{"compound": "In3ScSe6", "space_group": "R3m", "method": "HSE06+D3(BJ)", "theoretical band gap [eV]": 0.94}